Compound; Symmetry; System; Theory; Remark; Result
Cu₄SnP₁₀; R3m; copper diffusion via vacancies, ion charge: 1, path: the easiest; HSE06 on a learned potential's paths; -; activation barrier for hopping 1.06 eV
Sr₂Bi₂O₂Se₃; C2/m; bismuth-site nickel (NiBi); r²SCAN with HSE06 band edges; further charges may be stable; "number of unpaired spins in charge state -1 2; number of unpaired spins in charge state -2 1"
Co₃GaAl₃; R3̄m; isolated Cu solute atom; DFT-r2SCAN; it replaces Co; "E_sol at the solubility limit 0.11 eV; ΔV 3.9 Å³ per solute atom"
CsTmZnSe₃; Cmcm; antisite thulium on the cesium sublattice (TmCs); DFT-HSE06; 4f levels left out; "double donor level (2+/1+) above Ev 2.30 eV; double donor level (2+/1+) below Ec 0.77 eV; transition level (1+/1−) above Ev 2.38 eV; transition level (1+/1−) below Ec 0.69 eV; double acceptor level (1−/2−) above Ev 2.83 eV; double acceptor level (1−/2−) below Ec 0.24 eV"
C; Fd-3m; interstitial H; DFT-HSE06; -; "total magnetization for charge state q = +1 0 μB; total magnetization for charge state q = 0 1 μB; total magnetization for charge state q = -1 0 μB"
La₅Ru₁₉P₁₂; P6̄2m; (101̄0) surface plane, half a plane of Ru termination above P and, on the other side, half a plane of Ru termination above LaRu₃P₂; DFT-r2SCAN; -; "mean surface excess energy per unit area 1.84 J/m²; mean direction-averaged surface stress (tensile positive) 1.5 N/m"
LiDySn; P6₃mc; (101̄0) surface plane, Li₂Sn₂ termination above Dy; DFT-r2SCAN; -; work function 3.84 eV
hexagonal perovskite Ba₃MgSb₂O₉; -; antisite antimony on the magnesium sublattice (SbMg); r²SCAN with HSE06 band edges; further charges may be stable; photoluminescence linewidth at 300 K for recombination of a valence-band hole with the defect in charge state +1 0.67 eV
Sr₄PtZr₃O₁₂; P1̄; (001) surface plane, Sr₂O₂ termination above 2 O, from the bulk band edges; DFT-HSE06; -; EA 0.90 eV
Ni₃In; P6₃/mmc; isolated Si solute atom; DFT-r2SCAN; "it replaces In; with a chemical potential of -0.44 eV for the replaced atom"; enthalpy of solution from the pure element -1.39 eV
cadmium telluride; -; gallium-gallium pair (GaCd–GaCd); DFT-r2SCAN; -; binding energy ((Ga_Cd-Ga_Cd)²⁺ from Ga_Cd¹⁺ + Ga_Cd¹⁺, energy cost of separating the pair) -0.33 eV
C2H9BKN; P21/c; B vacancy; DFT-HSE06; -; "donor level (1+/0) above Ev 3.10 eV; donor level (1+/0) below Ec 1.92 eV; acceptor level (0/1−) above Ev 3.98 eV; acceptor level (0/1−) below Ec 1.04 eV"
InZr₄N₃; P6₃/mmc; -; DFT-r2SCAN; -; atomic volume 14.7 Å³ per atom
NiₓMg₁₋ₓTa₂O₆ (x = 0.25); P4₂/mnm; random-alloy phase; r²SCAN+U; -; average magnitude of the local Ni spin moment (atomic spheres) 1.71 μB
ordered Cd₀.₂Zn₀.₈Te₀.₈S₀.₂; Imm2; sulfur-site fluorine (FS), in the growth that favours it most; r²SCAN+rVV10 with HSE06 band edges; -; "E_form at the VBM (q = +1) 0.28 eV; E_form at the VBM (q = 0) 1.62 eV; E_form at the VBM (q = -1) 2.55 eV"
NdBi₂O₄Br; P4/mmm; oxygen-site fluorine (FO), in the growth that favours it most; r²SCAN with HSE06 band edges; -; "E_form at the VBM (q = +1) -1.81 eV; E_form at the VBM (q = 0) 0.33 eV"